## 4H-stannic sulfide, +1.6% biaxial strain in the (0001) plane
PBE+D3(BJ) results
strain perpendicular to the (0001) plane: -1.364 %

## Ru6Rh7Co in P3m1, +2% biaxial strain in the (0001) plane
PBE results
strain perpendicular to the (0001) plane: -1.268 %

## In4P2NSb in R3m, +1% biaxial strain in the (0001) plane
r²SCAN results
strain perpendicular to the (0001) plane: -0.621 %

## Cd2SeTe in P3m1, +2.25% biaxial strain in the (0001) plane
PBE results
strain perpendicular to the (0001) plane: -1.701 %

## Ta<sub>2</sub>W<sub>3</sub>N<sub>5</sub> in P-6m2, +2.4% biaxial strain in the (0001) plane
PBE results
strain perpendicular to the (0001) plane: -1.455 %

## WMoSe<sub>4</sub> in P-3m1, +3% biaxial strain in the (0001) plane
rev-vdW-DF2 results
strain perpendicular to the (0001) plane: -1.365 %

## 51R-carborundum in R3m, +4.5% biaxial strain in the (0001) plane
PBE results
strain perpendicular to the (0001) plane: -0.766 %

## InGaPAs in P3m1, +3% biaxial strain in the (0001) plane
PBE results
strain perpendicular to the (0001) plane: -1.242 %

## PbSi<sub>4</sub>C<sub>4</sub>Sn in P3m1, +1.6% biaxial strain in the (0001) plane
rev-vdW-DF2 results
strain perpendicular to the (0001) plane: -0.217 %

## BiFeO3 in R3c, +0.5% biaxial strain in the (0001) plane
PBEsol results
remark: not the ground state
strain perpendicular to the (0001) plane: -0.408 %

## Li<sub>2</sub>PtOsO<sub>6</sub> in R-3, -2% biaxial strain in the (0001) plane
PBE results
strain perpendicular to the (0001) plane: 1.966 %

## MgZn6Se7 in R3m, +0.8% biaxial strain in the (0001) plane
PBE results
strain perpendicular to the (0001) plane: -0.492 %

## SnSi<sub>7</sub>C<sub>8</sub> in P3m1, +1.6% biaxial strain in the (0001) plane
r²SCAN results
strain perpendicular to the (0001) plane: -0.303 %

## LaYSc<sub>2</sub>O<sub>6</sub> in P-3m1, +1.5% biaxial strain in the (0001) plane
LDA results
strain perpendicular to the (0001) plane: -1.630 %

## alpha-quartz SiO2 in P3221, +2.4% biaxial strain in the (0001) plane
PBEsol results
strain perpendicular to the (0001) plane: -0.316 %

## KSrCO3F in P-6m2, +1% biaxial strain in the (0001) plane
PBE results
strain perpendicular to the (0001) plane: -0.368 %

## vanadium(III) nitride in P6<sub>3</sub>/mmc, -0.5% biaxial strain in the (0001) plane
PBEsol results
strain perpendicular to the (0001) plane: 0.237 %

## BaB<sub>2</sub>ZrO<sub>6</sub> in R-3, -3% biaxial strain in the (0001) plane
PBEsol results
strain perpendicular to the (0001) plane: 5.469 %

## Ga5AlN6 in P3m1, -1% biaxial strain in the (0001) plane
PBEsol results
strain perpendicular to the (0001) plane: 0.497 %

## BiSb5Te6 in P3m1, +0.8% biaxial strain in the (0001) plane
PBE+D3(BJ) results
strain perpendicular to the (0001) plane: -0.859 %

## wurtzite AlAs in P63mc, -3% biaxial strain in the (0001) plane
LDA results
strain perpendicular to the (0001) plane: 1.576 %

## Hf2Ti3N5 in R-3m, +1% biaxial strain in the (0001) plane
PBE results
strain perpendicular to the (0001) plane: -0.725 %

## TaNbCN in P-6m2, -2% biaxial strain in the (0001) plane
PBEsol results
strain perpendicular to the (0001) plane: 0.680 %

## ZrSiC2 in P63mc, +2% biaxial strain in the (0001) plane
PBEsol results
strain perpendicular to the (0001) plane: -1.091 %